We ran r²SCAN+rVV10 on Mo2O2I7Br in P1 (remark: doubtful: this method may have relaxed the cell to another structure than the given one) and found that its compression modulus is 20 GPa.
We ran PBEsol on Mg4IrAgSn2 in P-6m2 and found that its compression modulus is 79 GPa.
When Ru2GeAl in P4/mmm is calculated with PET-OMat-S (machine-learned potential), the compression modulus is 202 GPa.
When Ni3AgAu2In6 in R-3 is calculated with PET-OMat-S (machine-learned potential), the compression modulus is 73 GPa.
When KTaO3 in Cmmm is calculated with PBEsol, the compression modulus is 142 GPa. In the lab, KTaO3 (Pm-3m) shows a bulk modulus of 230 GPa.
We ran PBEsol on NbAuAg in Cmme and found that its compression modulus is 160 GPa.
We ran HSE06 on TaNi5 in F-43m and found that its compression modulus is 239 GPa.
When AlSi5Mo2Ru4 in I4/mmm is calculated with PET-OMAD-S (machine-learned potential), the compression modulus is 231 GPa.